Ti10Ge7 (P-31m) by r2SCAN => mean Bader charge on titanium atoms 1.17 e, mean Bader charge on germanium atoms -1.67 e
Pd5Te6 (C2/m) by r2SCAN => mean Bader charge on palladium atoms -0.11 e, mean Bader charge on tellurium atoms 0.09 e
BaSrZrSnO6 (F-43m) by r2SCAN => mean Bader charge on barium atoms 1.58 e, mean Bader charge on strontium atoms 1.65 e, mean Bader charge on zirconium atoms 2.65 e, mean Bader charge on tin atoms 2.58 e, mean Bader charge on oxygen atoms -1.41 e
K2AgNbS4 (Fddd) by r2SCAN+rVV10 => mean Bader charge on potassium atoms 0.84 e, mean Bader charge on silver atoms 0.32 e, mean Bader charge on niobium atoms 1.85 e, mean Bader charge on sulfur atoms -0.96 e